Computed values

formula & symmetry & method & density of electronic states g(E) within roughly 0.2 eV on either side of the Fermi level [states/eV per atom] \\
\hline
AsAlN2 & P3m1 & AM05 & 0.306 \\
hcp ruthenium metal & P6$_3$/mmc & PBE & 0.844 \\